Simulation summary

compound  symmetry  system  method  remark  result
LiSr₂TcO₆  P2₁/c  -  r²SCAN  -  Tc–O nearest-neighbor distance 1.87 Å; Li–O nearest-neighbor distance 2.08 Å; Sr–O nearest-neighbor distance 2.54 Å
ErRh₃Si₂  P6/mmm  -  r²SCAN  -  5d orbital population per Er atom (occupied states) 2.0; occupied Er 5d band centre relative to EF -2.92 eV; 4d orbital population per Rh atom (occupied states) 8.4; occupied Rh 4d band centre relative to EF -3.25 eV; 3p orbital population per Si atom (occupied states) 2.7; occupied Si 3p band centre relative to EF -4.45 eV
NdY₃S₆  P2₁/m  -  r²SCAN  4f levels left out  computed band gap 1.4 eV
RbBiCdSe₃  P2₁/m  -  r2SCAN+rVV10  -  ⟨q_Bader⟩(Rb) 0.82 e; ⟨q_Bader⟩(Bi) 1.15 e; ⟨q_Bader⟩(Cd) 0.71 e; ⟨q_Bader⟩(Se) -0.89 e
La₂Cu₃Au  Fmmm  -  r²SCAN  -  atomic volume 22 A^3/atom
Sc4AuSbO  Cmcm  121Sb Mössbauer spectrum  r²SCAN  -  Sb isomer shift δ (vs. InSb) 1.84 mm/s; antimony nuclear quadrupole coupling e²Qq 2.04 mm/s; EFG Vzz (Sb) -4.65 ×10²¹ V/m²; electric field gradient asymmetry η at the antimony nucleus 0.19
Ti₄Nb₂C₃P₃  C2/c  -  r²SCAN  -  computed band gap 0.0 eV
C₂₂H₃₄Cu₂I₂O₄S₄  C2/m  -  r2SCAN+rVV10 shifted to the HSE06 gap  -  refractive index in the long-wavelength limit 1.82; electronic contribution to the dielectric constant 3.31; refractive index at 589 nm 1.86; birefringence in the long-wavelength limit 0.101; birefringence at a wavelength of 589 nm 0.120; Vd 28
Co3Pd  I4/mmm  -  r²SCAN  -  magnetic moment on the palladium atom 0.28 μ_B
Mg₂ZnBi₂  Ibam  -  r2SCAN+rVV10  -  reflectance at 450 nm 64 %; reflectance at 550 nm 55 %; reflectance at 633 nm 52 %; reflectance at 650 nm 52 %
TlGdMo2O8  P-3m1  -  HSE06  -  computed direct band gap 4.99 eV; computed band gap including spin-orbit coupling 4.95 eV
Ru2FeSi  Fm-3m  -  r²SCAN  -  magnetic moment per atom 1.0 μ_B/atom